We ran HSE06 on r²SCAN geometries on an O atom (neighbours Zn at 2.04 Å (which has 4 O), In at 2.15 Å (5 O), In at 2.18 Å (5 O), In at 2.18 Å (3 O); 2.98 Å from the defect) at an O vacancy holding one H (charge 0; as H on metal; the missing O was bonded to 3 In; nearest metals In at 2.1 Å, In at 2.1 Å, In at 2.2 Å, Zn at 2.9 Å and Ga at 3.5 Å) in amorphous InGaZnO4 cooled from the melt at 3 K/ps (remark: not checked against measurements; a learned potential made the glass; it may ionize in a larger cell; this form is never the stable one in HSE06) and found that its isotropic component of the ¹⁷O hyperfine tensor is -81.5 MHz, its principal value of A(¹⁷O) with the smallest magnitude is -72.3 MHz, its ¹⁷O HFC tensor principal value of intermediate magnitude is -73.3 MHz and its largest-magnitude ¹⁷O A-tensor principal component is -99.0 MHz.